r2SCAN ΔSCF on HSE06 geometries predicts that a Si atom (bonded to 1 O at 1.61 Å, 1 H at 1.67 Å and 2 Si at 2.36 to 2.46 Å; bonded to the added H; 0.1 Å into the Si from the interface) at interstitial H (charge +1; 0.2 Å into the Si from the interface) in a stack of SiO2/Si(001) (model 2) (remark: atoms' shifts narrowly missed their lab check; one small model of the interface; includes a wider rearrangement of the stack; atoms move off their sites; the frozen core made Si's shifts 12% too large in test molecules) has a core-level Si 2p binding-energy shift (relative to the same atom without the defect) of 1.11 eV.